DFT results

Calculations on skippenite (Bi2TeSe2) (R-3m) with r²SCAN+D4 yield a modulus of rigidity (G) of 18 GPa and an elastic modulus of 45 GPa.
With DFT-r2SCAN, we obtain for ScHf4TaGe4 (#83) a modulus of rigidity (G) of 90 GPa and an elastic modulus of 222 GPa.